Within rev-vdW-DF2, the band of the rock of CH3 bonded to Si (the higher in wavenumber of 2 such; 3 modes per cell) at the reacting site after the step SiMe3(NMe2) → SiMe3* + NMe2* on bare (-111) surface of monoclinic ZrO2 (supercell cross-section 1.3 nm²) (remark: such values missed their lab check in r2SCAN+rVV10; the product may have lower forms) is found to have an intensity-weighted mean harmonic frequency of 828 cm⁻¹.
Within r2SCAN, the Mg(Si)-Ti(Si) associate in 4H-SiC (4H polytype, charge -1, C1 symmetry, local vibrational mode: the 4th highest of 4, mostly of atoms other than the defect's Mg, in a phonon gap) (remark: its lab check passed, but had no case like this) is found to have a harmonic vibrational wavenumber of 650 cm⁻¹ and a harmonic wavenumber ν̃ of the ²⁶Mg-labelled defect (²⁶Mg replacing ²⁴Mg) of 650 cm⁻¹.
The Be(Al)-C(N) associate in AlN (charge +4, C1 symmetry, local vibrational mode: the 2nd highest of 3, shared by the defect's Be and C) was studied in HSE06 at r²SCAN's lattice, where its vibrational wavenumber in the harmonic approximation using a cell with 72 sites and a single k point equals 1110 cm⁻¹.
The band of the Si-O stretch of OH bonded to Si (mixed with the motion of the slab's own bonds; the higher in wavenumber of 2 such; one mode per cell) at the reacting site before the step O-H* + O-Si(nPr)Cl2* → (O)2Si(nPr)Cl* + HCl (earlier: Si(nPr)Cl3 binds at O-H and loses Cl as HCl) on a-SiO2 surface at a coverage of 4.1 OH/nm² (supercell cross-section 1.5 nm²) was studied in rev-vdW-DF2 (remark: such values missed their lab check in r2SCAN+rVV10; one small patch, and a learned potential made the glass), where its ω_harm equals 964 cm⁻¹.
Within r²SCAN+rVV10, the band of the symmetric N-H stretch of NH2 bonded to Hf and N (one mode per cell) at the reacting site after the step N-HfCl3* + N2H4 → N-HfCl2(NHNH2)* + HCl (earlier: HfCl4 binds at N-H and loses Cl as HCl) on β-Si3N4(0001) covered with NH2 (6.0 nm⁻²) and NH (6.0 nm⁻²) (supercell cross-section 1.5 nm²) (remark: such values missed their lab check in r2SCAN+rVV10; the product may have lower forms) is found to have an ω_harm of 3404 cm⁻¹, a Morse estimate of the anharmonic vibrational wave number of 3233 cm⁻¹ and a harmonic frequency ω of the deuterated analog (D for H) of 2454 cm⁻¹.
The band of the in-plane vibration of H bonded to three W (the lower in wavenumber of 2 such; one mode per cell) at the reacting site after the step EtSH → SEt* + H* (EtSH dissociates at a bond to H) on bare W(110) (1.1 nm² cell) was studied in PBEsol (remark: such values missed their lab check in r2SCAN+rVV10; the product may have lower forms), where its ω_harm equals 753 cm⁻¹.
Within rev-vdW-DF2, the band of the rock of CH3 bonded to three Ru (the higher in wavenumber of 2 such; one mode per cell) at the reacting site after the step OMe* → O* + CH3* (earlier: OMe is adsorbed alone) on bare Ru(0001) (1.0 nm² cell) (remark: such values missed their lab check in r2SCAN+rVV10; the product may have lower forms) is found to have an ω_harm of 464 cm⁻¹.
Within r2SCAN, the S(Si)-C(i) associate in Si (charge +1, Cs symmetry, local vibrational mode: the highest of 2) is found to have a harmonic vibrational wavenumber of 847 cm⁻¹, a vibrational wavenumber in the harmonic approximation using a cell with 64 sites and a single k point of 851 cm⁻¹, a harmonic wavenumber ω for the ³⁴S-labeled defect (³⁴S replacing its own ³²S) of 844 cm⁻¹, a harmonic frequency with ¹³C substituted for ¹²C at the defect C atom of 820 cm⁻¹ and a wavenumber ν̃ in the harmonic approximation (Si-30 replacing one Si-28 atom 1.88 Å away from the defect's C) of 845 cm⁻¹.
A gain peak (mostly the umbrella of CH3 bonded to Si; the lower in wavenumber of 2 such) in the infrared difference spectrum (after less before, reacting groups only, field normal to the surface, 20 cm-1 line width) of the step SiMe3Cl → SiMe3* + Cl* on pristine (0001) facet of alpha-Al2O3 (supercell cross-section 1.4 nm²) was studied in r²SCAN+rVV10 (remark: such values missed their lab check in r2SCAN+rVV10; other bonds also changed, which the equation doesn't show; the product may have lower forms), where its ω_harm equals 1265 cm⁻¹.
The Li(Ga)-Si(Ga) associate in monoclinic Ga2O3 (charge 0, at a 4-fold site of Ga, C1 symmetry, local vibrational mode: the highest of 3, mainly a stretch of O-Si) was studied in RPBE at r²SCAN's lattice (remark: its lab check passed, but had no case like this), where its harmonic vibrational wavenumber equals 966 cm⁻¹.
Within r²SCAN+rVV10, a gain peak (mostly the antisymmetric C-H stretch of CH3 bonded to N; the lower in wavenumber of 2 such) in the infrared difference spectrum (after less before, reacting groups only, field normal to the surface, 20 cm-1 line width) of the step O-H* + Hf(NMe2)4 → O-Hf(NMe2)3* + HNMe2 on Si0.5Ge0.5(100), with OH on each dimer's Si and H on its Ge, on alternate sides of the row (1.2 nm² cell) (remark: one random arrangement of the alloy; the product may have lower forms) is found to have an ω_harm of 2969 cm⁻¹.
The band of the antisymmetric C-H stretch of CH3 bonded to N (the highest in wavenumber of 3 such; 2 modes per cell) at the reacting site after the step SiMe2(NMe2)2 → SiMe2(NMe2)* + NMe2* on bare (-111) surface of monoclinic HfO2 (supercell cross-section 1.3 nm²) was studied in r²SCAN+rVV10 (remark: such values missed their lab check in r2SCAN+rVV10; the product may have lower forms), where its intensity-weighted mean harmonic frequency equals 3123 cm⁻¹, its Morse estimate of the anharmonic vibrational wave number equals 2993 cm⁻¹ and its harmonic frequency ω of the deuterated analog (D for H) equals 2315 cm⁻¹.